Computed values

Crystal & Symmetry & System & Method & Electron affinity [eV] \\
\hline
SnSi$_2$O$_6$ & C2/c, no. 15 & (100) facet, 2 O termination above Si, from the bulk band edges & DFT-HSE06 & 4.38 \\